DFT results

| Compound | Symmetry | System | Functional | Remark | Density of states N(E) averaged over approximately E_F ± 0.2 eV [states/eV per atom] |
|---|---|---|---|---|---|
| TaInO2 | R-3m | pressure: 15 GPa | PBE | - | 0.290 |
| NbTa2N3 | P-6 | (10-10)-plane biaxial strain: -0.5% | LDA | doubtful | 0.107 |